Calculated properties

rubidium calcium hydride [Pm-3m], Ag atom occupying a Ca lattice site (Ag(Ca)), site fraction 1/8 by BLYP -> energy of substitution 4.2 eV
Hf3ZrS3Se5 [P1], Br substituting for Se (site 1 of 5), 1 in 10 by rev-vdW-DF2 (remark: doubtful) -> net spin magnetic moment per cell 0.324 μB, highest spin magnetic moment among all atomic sites 0.066 μB
TiTaMoRu [F-43m], neutral antisite Ru on the Ti sublattice (Ru(Ti)), 32-atom supercell, referenced to the pure elements by SG4 (remark: doubtful: it includes the strain energy of another functional's geometry) -> E_f 1.2 eV
Cu₃AgCd₂Si₂Te₈ [C2] by PET-OMat-S (machine-learned potential) -> volume 30 A^3/atom